First-principles data

- 4H-silicon carbide, silicon-site gallium next to the carbon self-interstitial (Ga_Si–C_i), 4H polytype, charge 0, spin 1/2, on the quasi-cubic site of Si, about Cs symmetry, nucleus: C with 4 Si at 1.88 to 1.91 Å, 2.72 Å from the atom with the most spin, mean of 2 alike: HSE carbon-13 contact hyperfine coupling 47.1 MHz, dipolar ¹³C hyperfine coupling constant T (A∥ = a_iso + 2T) 4.37 MHz, local spin population from Voronoi analysis 0.046 electrons, local s-channel spin population (PAW-sphere projection) 0.007 electrons, net p-electron spin within the atom's projector augmented-wave sphere 0.024 electrons
- cubic diamond (carbon), boron substitutional next to an oxygen substitutional (BC–OC), charge -2, spin 1/2, about C1 symmetry, nucleus: C with 3 C at 1.47 to 1.49 Å, with the most spin: HSE carbon-13 contact hyperfine coupling 187 MHz, dipolar ¹³C hyperfine coupling constant T (A∥ = a_iso + 2T) 68.2 MHz, local spin population from Voronoi analysis 0.574 electrons, local s-channel spin population (PAW-sphere projection) 0.038 electrons, net p-electron spin within the atom's projector augmented-wave sphere 0.372 electrons